Calculated properties

formula	space group	method	remark	electron effective mass [m0]
BeCd3O4	I-42m	LDA	-	0.11
Ba3GeS5	P-43m	mBEEF	-	0.69
Mg4Zn4S5Se3	P3m1	SCAN+rVV10	-	0.22
CaMgS2	P4/mmm	PBEsol	-	0.34
SnTiO3	P21/m	r²SCAN+rVV10	doubtful	3.48
BaMgOS	P6_3mc	PBEsol	-	0.30
Ba4Zn3HgAs4	P1	HSE06	-	0.42
YAlN2	P2/m	r2SCAN	-	0.35
InGa4As5	R3m	AK13	-	0.07
Al6As5Sb	P3m1	r2SCAN	doubtful	0.41
MgBeGe2As4	I-4	PBEsol	-	0.19
Cs3Nb2BiO9	P-3m1	PBEsol	-	0.35
Hf2GePtS8	C2/m	HSE06	doubtful	0.41
LaH2Br	R-3m	SCAN+rVV10	-	2.33
MgSc2O4	Cmce	r2SCAN	-	1.18
Cs4TlBr5	I4	PBEsol	doubtful	0.71
RbLi2P	R-3m	MN15-L	-	0.29
Mg6TeS5	P31m	TPSS	-	0.25
LiBa2CuAs2	P-6m2	HSE06	doubtful	0.65
Na2S3	Fdd2	PBEsol	doubtful	0.94
In3Ga3SbAs5	Pmm2	mTASK	-	0.04
ZnGa2SSe3	P1	MS-B86bl	-	0.18
BaMo2O4	Imma	HSE06	doubtful	1.25
Cd3Zn2S4Se	R3m	r²SCAN+D3(BJ)-ATM	-	0.15